First-principles data

Compound	Symmetry	System	Theory	Remark	Result
S3 Sr4	P4/mmm, No. 123	-	DFT (r2SCAN)	the magnetic order is undecided	magnetization M 0.03 Bohr magnetons per atom
C2 Ti1 U2	C2, No. 5	-	DFT (r2SCAN)	the magnetic order is undecided	largest atomic magnetic moment 0.10 Bohr magnetons; net magnetization 0.00 T; magnitude of the spin polarization at the Fermi level 1 %; energy gain of the FM state over the most stable alternative spin configuration -0.1 meV per magnetic atom
C3 Ti2 Zr1	P-3m1, No. 164	-	DFT (r2SCAN)	-	formation energy per atom -0.93 eV atom⁻¹
Mo1 Se4 Ta1	Pmmn, No. 59	nonmagnetic calculation	r2SCAN+rVV10	-	formation energy per atom -0.83 eV atom⁻¹
In3 La2 N5	P21, No. 4	-	DFT (r2SCAN)	-	theoretical bandgap energy 1.44 eV
Ag1 Ba2 O5 Ta1	Cmcm, No. 63	-	DFT (r2SCAN)	-	magnetization M 0.00 Bohr magnetons per atom
HfZrPd6	R-3m	-	DFT (r2SCAN)	-	shear modulus 81 GPa; E 214 GPa
Ba1 Ni2 O6 Si1	P2/c, No. 13	-	r2SCAN+U	-	formation energy per atom -2.12 eV atom⁻¹